Simulation summary

| formula | space group | method | remark | result |
|---|---|---|---|---|
| SrPdAl3 | I4mm | DFT (r2SCAN) | - | electrons per atom (filled shells, Pd 4d) 9.4; band centre from the Fermi level (filled shells, Pd 4d) -3.60 eV; electrons per atom (filled shells, Al 3p) 2.3; band centre from the Fermi level (filled shells, Al 3p) -2.66 eV |
| RbPr(CO$_{3}$)$_{2}$ | #15 | DFT (r2SCAN) | 4f levels left out | energy above hull 0.0 meV/atom; density 3.91 g/cm³ |
| Ac$_{4}$ThP$_{5}$ | #87 | r2SCAN+rVV10 | - | width of hyperbolic range 0.00 eV; mean interband ε2 from 800 to 2500 nm 1.1 |
| Na$_{3}$Pt$_{4}$Ge$_{4}$ | #217 | DFT (r2SCAN) | metallic, and in good metals electrons carry most of the heat | electronic thermal conductivity by Wiedemann Franz at 300 K 27 W/(m K); bulk over shear modulus 3.24; longitudinal sound speed 4.01 km/s; transverse sound speed 1.87 km/s; mean sound speed 2.11 km/s; Debye temperature 230 K; minimum lattice thermal conductivity 0.58 W/(m K) |